Calculated properties

According to G0W0@ωB97X-D3(BJ)//ωB97X-D3(BJ), gaseous Si(CH2SiMe3)Cl3 (name: trichloro(trimethylsilylmethyl)silane) (remark: not checked against measurements) has a binding energy of occupied level 15 (counted from the highest, with levels of like energy grouped) of 22.3 eV, a binding energy of occupied level 16 (counted from the highest, with levels of like energy grouped) of 23.4 eV, a binding energy of occupied level 17 (counted from the highest, with levels of like energy grouped) of 25.2 eV and a binding energy of occupied level 18 (counted from the highest, with levels of like energy grouped) of 26.2 eV.